DFT results

Ir(acac)(CO)(a) → Ir(acac)(a) + CO(a) at Ir(100), acac: acetylacetonate by rev-vdW-DF2 (remark: this method missed its lab check) → activation energy from the adsorbed reactant 0.34 eV
the reaction N2H4* → NH2NH* + H* on Rh(211) precovered with 2.8 CH2CHCH2 per nm², 1.07 nm² cell by rev-vdW-DF2 (remark: this method missed its lab check on clean surfaces' barriers) → activation energy from the adsorbed reactant 0.72 eV, E_TS(covered) − E_TS(clean), both relative to the gas phase 0.48 eV